DFT (PBEsol) predicts that orthorhombic perovskite LaGaO$_{3}$ has a heat of formation of -2.77 eV/atom. revPBE gives Ni3(BO3)2 (Pnnm) (remark: in its own antiferromagnetic order) a net magnetic moment μ of 0.00 μB/atom. DFT (PBE) gives monoclinic KAsSe$_{2}$ (Cc) a computed energy gap of 1.58 eV. vdW-DF-cx predicts that antifluorite Rb$_{2}$O (Fm$\bar{3}$m) has a unit cell dimension a of 6.717 angstrom. As measured, Rb2O (Fm-3m) has a = 6.74 Å (fluorite, X-ray diffraction). r2SCAN+rVV10 predicts that rock-salt CoO (Fm$\bar{3}$m) has an atomization energy per atom of 5.03 eV/atom. Experiment gives it a cohesive energy of 937 kJ/mol (heats of formation). B3LYP predicts that Cs2CO3 (P21/c) (remark: it relaxed far from the starting structure) has a unit cell dimension a of 6.282 angstrom, a cell length b of 10.654 angstrom, a cell length c of 8.302 angstrom and a lattice parameter β of 92.46 deg. DFT (r2SCAN) predicts that weissbergite (TlSbS$_{2}$) (P$\bar{1}$) has an atomization energy per atom of 3.05 eV/atom. LAK gives tetragonal KAg$_{2}$PS$_{4}$ (I$\bar{4}$2m) a computed direct band gap of 2.47 eV.